First-principles data

When the step along [1-12] on the (110) surface of Rh (Fm-3m) (unreconstructed, one layer high, from the vicinal (11 9 -1) surface with terraces 10.9 Å wide) is calculated with r2SCAN+rVV10 on rescaled PBEsol geometries (remark: this method missed its lab check; run without spin, though a magnetic state lies lower), the step formation energy E_step per unit cell along the step is 298 meV and the step line energy is 64.2 meV/Å.